DFT results

With B2GP-PLYP-D3(BJ)//ωB97X-D3(BJ), we obtain for the gas-phase dissociative ionization e⁻ + TeH(NEtMe) → Te(NEtMe) + H⁺ + 2 e⁻ (remark: not checked against measurements) a thermochemical threshold at 0 K of 15.97 eV.

With LDA, we obtain for a rutile TiO2 supercell (8 formula units) with 2 In substituting for Ti and 2 Cl for O (lowest arrangement found, stress-free, space group Imma, the ideal rutile cell's axes a ≤ b) (remark: the same calculation in PBEsol on the r2SCAN+rVV10 structure missed its lab check) a clamped-ion permittivity ε_∞,a of 6.28, an ε^∞_bb of 6.28 and an electronic (ion-clamped) permittivity along c of 6.86.

Calculations on interstitial As in bixbyite In2O3 (space group Ia-3) with HSE06 + a hydrogenic model with r²SCAN's band mass (remark: a lower state may be missing; the host's gap may be too narrow; this method missed its lab check) yield a (+3/+2) defect level above the top of the valence band of 2.38 eV, a (+3/+2) defect level below the bottom of the conduction band of 0.23 eV, a (+2/+1) defect level above the top of the valence band of 2.51 eV, a (+2/+1) defect level below the bottom of the conduction band of 0.10 eV, a (+1/0) defect level above the top of the valence band of 2.58 eV and a (+1/0) defect level below the bottom of the conduction band of 0.03 eV.

Calculations on bis(ethylcyclopentadienyl)ruthenium adsorbed on a full inhibitor layer of ethanethiol (bound by EtSH → C2H5S* + ½ H2; 6.1 per nm²), less one molecule per cell, on bare Cu(111) (1.48 nm² cell, gas at 10 Pa) with transition-state theory on rev-vdW-DF2//r²SCAN+rVV10 (remark: not checked against measurements; with estimated vibrations) yield a log10(θ) at adsorption-desorption equilibrium for the intact molecule, 250 °C, reactions ignored of -8.6.

With r2SCAN, we obtain for an In atom (bonded to 6 O; 3.65 Å from the defect) at interstitial H (charge -1; as a hydroxyl; nearest metals Zn at 2.4 Å, In at 2.6 Å, Zn at 2.6 Å, In at 2.7 Å and Zn at 2.9 Å) in amorphous In-Ga-Zn oxide (In:Ga:Zn = 5:1:3) (remark: such values missed their lab check, which had only other elements; a learned potential made the glass; it may ionize in a larger cell; metals trap two of the electrons, and in HSE06 such forms are almost never as stable as charge +1; includes a lasting rearrangement of the glass) a ¹¹⁵In nuclear quadrupole coupling constant (C_Q) of -180 MHz and a quadrupole asymmetry parameter η of 0.69.

With HSE06 on r²SCAN geometries, we obtain for a Ga atom (bonded to 4 O at 1.81 to 1.86 Å) (the 2nd highest in coupling of 3 such) in amorphous InGaZnO4 of low density (5.53 g/cm³) (defect-free, quenched sample 1) (remark: such values missed their lab check; a learned potential made the glass) a quadrupole interaction constant C_Q of the ⁷¹Ga nucleus of 13.0 MHz.

With PBE0-D3(BJ)/SMD//B3LYP-D4, we obtain for the aqueous cleavage of the Si-O bond of C6H18O3Si3 (SMILES C[Si]1(C)O[Si](C)(C)[O:2][Si:1](C)(C)O1, between its mapped atoms) by water (in neat water with 3 additional explicit waters, direct route without adduct formation) (remark: this method missed its lab check) a Gibbs energy change ΔG for forming the prereaction complex from the separated reactants at 25 °C of 21.5 kJ/mol, a Gibbs free energy of the transition state (Si–O formation, Si–O cleavage and 4 H transfers) relative to the separated reactants at 25 °C of 140.0 kJ/mol and a ΔG(separated reactants → product complex) at 25 °C of 17.2 kJ/mol.

Calculations on the second intermediate in the aqueous cleavage of the Ge-N bond of Ge(OH)3-NHGe(OH)3 (a cluster model of the oxidised surface of a nitride of Ge) by HF (3 further explicit waters, etchant at 1 mol/L, associative path; at this point: adduct) with B3LYP-D4/C-PCM yield an interatomic distance r(Ge-N) for the bond to the departing group of 2.044 angstrom, a new Ge–F bond length of 1.852 angstrom and a bond angle between the newly attached and departing groups of 179 degrees.

Calculations on an O vacancy with 2 N in place of 2 O beside it near the interface of amorphous SiO2 on amorphous InGaZnO4 (model 2) (2.3 Å into the amorphous InGaZnO4 from interface 1) with HSE06 (remark: one site in one model; its depth differs with its charge) yield a net spin magnetic moment in charge state +4 of 0.00 Bohr magnetons.

With DD-PBE0, we obtain for the F dopant at the O site of amorphous In-Ga-O with cation ratio In:Ga = 1:5 (at the oxygen site bound to gallium at 1.87 and 1.89 Å and to indium at 2.13 Å before defect formation) (remark: a learned potential made the glass; not checked against measurements; one site in one model) a reaction energy ΔE for V_O (charge 0) + ½F2 → filled site (charge +1) with E_F at the conduction band minimum (negative if favourable) of -3.98 eV.

Calculations on a short-circuited metal-ferroelectric-metal capacitor of P4mm PbZr0.5Ti0.5O3(001) with SrO-terminated SrRuO3(001) as the metal (17 cation planes thick, ending in (Zr,Ti)O2, ordered alloy, cubic perovskite SrRuO3 strained to fit the film, abrupt single-domain model) with PBEsol with a finer k-mesh on r²SCAN+rVV10 geometries (remark: the same calculation in HSE06 missed its lab check; sensitive to spin; a band edge is near the Fermi level in r2SCAN+rVV10, so carriers may spill into the film) yield an n-type Schottky barrier with polarisation pointing away from the interface of 1.81 eV, a Schottky barrier for electrons Φ_Bn (P toward the contact) of 0.00 eV, a hole Schottky barrier height with polarization pointing away from the interface of 0.62 eV and an E_F − E_V at the interface that the polarisation points towards of 2.43 eV.

Calculations on slip by 1/2[01-1] on (011) in TiSi2 (space group Fddd) (glide-plane interlayer distance 2.08 Å, b the shortest and c the longest cell axis) with RPBE on r²SCAN geometries (remark: not checked against measurements) yield a γ_us (normal relaxation only) of 1951 mJ/m².

With scalar-relativistic MP2, we obtain for a neutral He atom interacting with a neutral Cu atom in vacuum (lowest-lying state found, measured from the free-atom dissociation limit) (remark: not checked against measurements) an interatomic potential energy U(r) at r = 0.25 Å of 775.2 eV, an interatomic potential energy U(r) at r = 0.3 Å of 498.8 eV, an interatomic potential energy U(r) at r = 0.35 Å of 334.3 eV, an interatomic potential energy U(r) at r = 0.4 Å of 232.6 eV, an interatomic potential energy U(r) at r = 0.45 Å of 167.3 eV and an interatomic potential energy U(r) at r = 0.5 Å of 123.6 eV.

Calculations on the reaction Mg* + B(CH3)3(g) → [1 B in Mg's place, with 1 CH3 adsorbed]* + Mg(CH3)2(g) at a top Mg atom (originally bonded to 5 O) on clean MgO(100) surface (periodic surface cell, 1.41 nm² in area) with rev-vdW-DF2//r²SCAN+rVV10 (remark: not checked against measurements) yield a conversion energy ΔE_conv of 4.03 eV.

With r²SCAN+rVV10, we obtain for perovskite-type SrTiO3 in which hafnium replaces 1 of the titanium atoms in 4 formula units (biaxially strained (111) film, ε = 0%, space group P1) (remark: not checked against measurements; for one orientation of the dopants) a fractional contribution of oxygen to the valence band edge of 0.98, a relative contribution of Ti orbitals to the CB edge of 0.93 and a relative contribution of O orbitals to the CB edge of 0.05.

Calculations on a free-standing 0.75 nm thick (101) film of Mo2N (space group I4_1/amd) (12 atomic planes, both surfaces ending in Mo 0.94 Å above the adjacent Mo/N plane as cut, [010] transport direction, at 300 K) with PBEsol + non-self-consistent spin-orbit coupling on rescaled r²SCAN geometries (remark: not checked against measurements) yield a ballistic electrical conductance per unit transverse length of 4.74 G₀/nm, a ballistic conductance normalised to cross-sectional area of 0.492 ×10¹⁵ S/m², a bulk-normalized ballistic conductance per area of 0.523 and a σ/σ_bulk (same constant τ) of 0.369.